Calculations on InCaN [P4/nmm, #129] with r2SCAN yield an elastic constant (C11) of 128 GPa, an elastic constant (C12) of 38.3 GPa, an elastic constant (C13) of 47.2 GPa, an elastic constant (C33) of 181 GPa, an elastic constant (C44) of 57.9 GPa and an elastic constant (C66) of 34.8 GPa.
Calculations on CeSrK₂O₄ [P2/m, #10] with r2SCAN yield a nearest neighbours (Ce–O) of 2.19 Å, a nearest neighbours (Sr–O) of 2.51 Å and a nearest neighbours (K–O) of 2.73 Å.
Calculations on NH₄PdCl₃ [P4̄m2, #115] with r2SCAN shifted to the HSE06 gap yield a theoretical onset above band gap of 0.77 eV, an onset of direct absorption at 10 per μm of 2.08 eV, a direct absorption at 589 nm of 34 per μm and an efficiency of an ideal solar cell 0.5 μm thick by direct absorption of 11.9 %.
Calculations on Zn₂Y₇Te₂ [Imm2, #44] with r2SCAN yield a density of 5.43 g/cm³.
Calculations on Nb₃HfCa₃N₈ [R3̄m, #166] with r2SCAN yield a quadrupole coupling size (Hf) of 416 MHz, a highest NQR line (Hf) of 89.1 MHz, a field gradient Vzz (Nb) of 5.45 ×10²¹ V/m², a field gradient's asymmetry (Nb) of 0.21, a quadrupole coupling size (Nb) of 42.1 MHz and a highest NQR line (Nb) of 7.00 MHz.
Calculations on RuAg₂TlCl₈ [P2/m, #10] with r2SCAN+rVV10 shifted to the HSE06 gap yield a refractive index at 589 nm (at 32° from a) of 2.38, a refractive index at 589 nm (at 34° from c) of 2.96 and a refractive index at 589 nm (along b) of 3.75.
With r2SCAN+rVV10, we obtain for PaHg₂Br₅ [I4/mmm, #139] an electrons per atom (filled shells, Hg 5d) of 10, a band centre from the Fermi level (filled shells, Hg 5d) of -6.44 eV, an electrons per atom (filled shells, Pa 6d) of 2.5, an electrons per atom (filled shells, Pa 5f) of 1.8, a band centre from the Fermi level (filled shells, Pa 5f) of -2.02 eV and an electrons per atom (filled shells, Br 4p) of 5.2.
With r2SCAN, we obtain for TlNd₂ [P6₃/mmc, #194] a bulk modulus of 50 GPa.